| Formula | Space group | Functional | Result |
|---|---|---|---|
| Y2CrN4 | P21/m | r²SCAN | electron mass (along b) 1.1 m_e; electron mass (at 3° from c) 1.5 m_e; electron mass (at 3° from the normal to the bc plane) 4.7 m_e |
| Sb₂O₆S | P2₁2₁2 | r2SCAN+rVV10 | electron mass (along b) 0.60 m_e; electron mass (along c) 1.6 m_e; electron mass (along a) 1.8 m_e |
| InAuRa₂O₄ | P4/mmm | r²SCAN | electron mass (in the ab plane) 0.34 m_e; electron mass (along c) 0.21 m_e |
| beryllium diphosphide | P4₁2₁2 | r²SCAN | electron mass (in the ab plane) 1.1 m_e; electron mass (along c) 0.71 m_e |